{"formula": "N in place of O with additional F near the interface of amorphous SiO2 atop amorphous InGaZnO4 in model 2", "case": "1.5 Å from interface 1 on the amorphous InGaZnO4 side", "xc": "r2SCAN meta-GGA", "remark": "one site in one model; the defect moves or rebonds away from this site; an unsure charge correction; its depth differs with its charge; not checked against measurements", "binding energy (positive if bound) relative to a free F atom (charge +3 before and after) [eV]": 4.65}
{"formula": "quartz (silica)", "sg": "P3221", "case": "Ga_Si-Cu_i complex, charge -1, spin 1/2, about C1 symmetry, nucleus: O with 2 Si at 1.60 to 1.72 Å and 1 Cu at 2.29 Å, 2.29 Å from the atom with the most spin", "xc": "r2SCAN on HSE06 geometries", "remark": "this charge is never the stable one; in a test radical the isotropic part was over 25% off the all-electron value", "isotropic ¹⁷O hyperfine coupling a [MHz]": -189, "axial ¹⁷O hyperfine coupling b (A∥ = a + 2b) [MHz]": -21.7}
{"formula": "zinc-blende AlAs", "sg": "F-43m", "case": "Si on Al's site next to a vacancy of Al, in its lowest form at each charge", "xc": "HSE06 hybrid DFT", "remark": "not checked against measurements", "change in formation energy at a hydrostatic volume change of -1.5% (charge -2, Fermi level at the valence band top) [meV]": -126, "change in formation energy at a hydrostatic volume change of +1.5% (charge -2, Fermi level at the valence band top) [meV]": 104, "change in formation energy at -2% biaxial strain in the (001) plane in the most favourable orientation (charge -2, Fermi level at the valence band top) [meV]": -356, "change in formation energy at +2% biaxial strain in the (001) plane in the most favourable orientation (charge -2, Fermi level at the valence band top) [meV]": -158, "change in formation energy at -1% strain under uniaxial stress along [110] in the most favourable orientation (charge -2, Fermi level at the valence band top) [meV]": -170, "change in formation energy at +1% strain under uniaxial stress along [110] in the most favourable orientation (charge -2, Fermi level at the valence band top) [meV]": -39}
{"formula": "amorphous 1:4:1 indium-gallium-zinc oxide", "case": "O atom (bonded to 2 In and 1 Ga; 3.84 Å from the defect) at an O vacancy with one H 3.1 Å away (charge -1; as H on metal; the missing O was bonded to 3 Ga; the metals nearest to the vacant site are Ga at 1.6 Å, Ga at 2.3 Å, Ga at 2.6 Å, Ga at 3.0 Å and Zn at 3.2 Å)", "xc": "HSE06 on r2SCAN geometries", "remark": "such values missed their lab check; a learned potential made the glass; it may ionize in a larger cell; metals trap two of the electrons, and in HSE06 such forms are almost never as stable as charge +1; includes a lasting rearrangement of the glass", "quadrupole coupling C_Q of ¹⁷O [MHz]": 5.80}
{"formula": "Ga vacancy (V_Ga) near the Al2O3/Ga-terminated GaAs(001) interface", "case": "IF 1, upper cation-terminated (001) GaAs face against Al2O3, depth 0.1 Å in GaAs, NN: 2 As, 3 O", "xc": "HSE06 hybrid DFT", "remark": "one site in one model; this method missed its lab check", "isotropic As-75 hyperfine coupling of the atom with the most spin (charge state 0) [MHz]": 285.0}
{"formula": "bare β-Si3N4(10-10)", "case": "surface N atom (bonded to 3 Si; 2.0 Å below the adsorbate-free surface's top heavy atom; N-Si 1.74 to 1.76 Å) beside intact adsorbed Hf(NMe2)4, coverage 0.76 per nm²", "xc": "r2SCAN ΔSCF on r2SCAN+rVV10 geometries", "remark": "its lab check passed, but had no case like this; at best metastable, as a reacted form is lower; a bond of the surface opens", "core-level N 1s binding energy (from the vacuum level of the adsorbate-free surface, calibrated to one measured line) [eV]": 403.00, "core-level N 1s binding-energy shift (relative to the substrate's own line) [eV]": -0.51, "initial-state part of the N 1s shift (relative to the substrate's own line) [eV]": -0.36, "final-state (screening) part of the N 1s shift (relative to the substrate's own line) [eV]": -0.15}
{"formula": "ordered Hf0.5Zr0.5O2", "sg": "Pc", "case": "Rh_Hf, polar orthorhombic phase, Hf and Zr in alternate (001) planes, charge +1, spin 1, about C1 symmetry, nucleus: Zr with 7 O at 2.03 to 2.33 Å, 3.4 Å from the atom with the most spin", "xc": "PBEsol on HSE06 geometries", "net spin on the atom (in its Voronoi cell) [electrons]": 0.003}
{"formula": "YAG garnet", "case": "Cr_i", "xc": "r2SCAN meta-GGA", "remark": "a lower state may be missing", "local moment on the Cr atom (charge +4, in its PAW sphere) [μB]": 1.82, "local moment on the Cr atom (charge +3, in its PAW sphere) [μB]": 2.56, "local moment on the Cr atom (charge +2, in its PAW sphere) [μB]": 3.19, "local moment on the Cr atom (charge +1, in its PAW sphere) [μB]": 3.58}
{"formula": "hexagonal gallium nitride", "case": "Li_Ga-Si_Ga complex, charge +1, spin 1, about C1 symmetry, nucleus: Ga with 4 N at 1.92 to 1.98 Å, 1.94 Å from the atom with the most spin", "xc": "HSE06 hybrid DFT", "remark": "the isotropic part lacks core polarization", "isotropic ⁶⁹Ga hyperfine coupling a [MHz]": -52.8, "axial ⁶⁹Ga hyperfine coupling b (A∥ = a + 2b) [MHz]": 0.58}
{"formula": "lone Zr adatom at a step of Ag(100) whose edge runs along a close-packed row", "xc": "transition-state theory on PBEsol with r2SCAN+rVV10's prefactor", "remark": "the same calculation in r2SCAN+rVV10 missed its lab check on barriers; the adatom is metastable, as it's lower once it enters or rearranges the surface; functionals disagree on its spin", "rate per path of descending the step by a hop (25 °C) [s⁻¹]": 1.9e-10, "rate per path of descending the step by a hop (100 °C) [s⁻¹]": 5.9e-06, "rate per path of descending the step by a hop (250 °C) [s⁻¹]": 0.77, "rate per path of descending the step by a hop (400 °C) [s⁻¹]": 530}
{"formula": "pristine (010) facet of Pnma NiSi (smallest lattice constant b)", "case": "W atom (bonded to 5 Cl, and to 2 Si and 2 Ni of the surface) of intact adsorbed WCl5, at a coverage of 0.89/nm²", "xc": "r2SCAN+rVV10", "remark": "the thin slab distorts; the surface is metastable, as it has a lower form; at best metastable, as a reacted form is lower", "shortest bond length W-Cl [Å]": 2.31, "longest bond length W-Cl [Å]": 2.62, "shortest bond length W-Si (to the surface) [Å]": 2.53, "longest bond length W-Si (to the surface) [Å]": 2.79, "shortest bond length W-Ni (to the surface) [Å]": 3.08, "longest bond length W-Ni (to the surface) [Å]": 3.20}
{"formula": "zincite (zinc oxide)", "case": "Mo_Zn, charge state +2, 2 unpaired electrons, free-carrier scattering neglected, defect concentration 1 × 10²⁰ cm⁻³", "xc": "r2SCAN + T-matrix and Boltzmann transport", "remark": "this method missed its lab check on dopants that give free carriers; the defect's scattering is probably a little low; leaves out scattering by the defect's spin or reorientation; the longest shear waves are probably too slow; rough, as an atom is too loosely held to be harmonic; its structure depends on the supercell's size", "mean phonon-defect scattering rate from the force-constant change alone (0.5 THz) [ns⁻¹]": 0.26, "mean phonon-defect scattering rate from the force-constant change alone (1 THz) [ns⁻¹]": 13}
{"formula": "amorphous 3:2:1 indium-gallium-zinc oxide", "case": "O atom (bonded to 2 In and 1 Ga; 2.85 Å from the defect) at interstitial H (charge +1; as a hydroxyl; nearest metals Ga at 2.5 Å, In at 2.6 Å, In at 2.7 Å, In at 2.8 Å and In at 2.8 Å)", "xc": "r2SCAN meta-GGA", "remark": "such values missed their lab check; a learned potential made the glass", "quadrupole coupling C_Q of ¹⁷O [MHz]": -2.72, "field-gradient asymmetry η": 0.70}
{"formula": "the reaction BF3* → BF2* + F* on Pt(111)", "xc": "harmonic transition-state theory on rev-vdW-DF2", "remark": "this method missed its lab check on barriers", "log10 of the forward rate constant in s⁻¹ (200 °C)": -2.9, "log10 of the forward rate constant in s⁻¹ (300 °C)": -0.4, "log10 of the forward rate constant in s⁻¹ (400 °C)": 1.3, "log10 of the backward rate constant in s⁻¹ (300 °C, per site at unit coverages)": 11.1, "log10 of the reaction probability per collision from the gas (300 °C)": -13.4}
{"formula": "the aqueous oxidation of the Ge-Si bond of GeH(SiH3)2-SiH3 (a cluster model of SiGe) by H2O2 with HF", "case": "3 further explicit waters, etchant at 1 mol/L, its parts already together, multistep oxidation", "xc": "PBE0-D3(BJ)/SMD//B3LYP-D4", "remark": "this method missed its lab check; no saddle was found, so a constrained structure stands in for it", "Gibbs energy of the first transition state relative to the separated reactants (Si-O forms and H transfer, 25 °C) [kJ/mol]": 109.4}
{"formula": "adsorbate-free Cu(111)", "case": "Si atom (bonded to 3 H and N, and to 2 Cu of the surface) of intact adsorbed SiH3(NEt2), at a coverage of 1.14/nm²", "xc": "r2SCAN ΔSCF on r2SCAN+rVV10 geometries", "remark": "not checked against measurements", "core-level Si 2p3/2 binding-energy shift (relative to Si bonded to 3 H and N in gaseous SiH3(NEt2), after adding the adsorbate-free surface's work function) [eV]": -1.11, "initial-state part of the Si 2p3/2 shift (relative to Si bonded to 3 H and N in gaseous SiH3(NEt2), after adding the adsorbate-free surface's work function) [eV]": 2.05, "final-state (screening) part of the Si 2p3/2 shift (relative to Si bonded to 3 H and N in gaseous SiH3(NEt2), after adding the adsorbate-free surface's work function) [eV]": -3.16}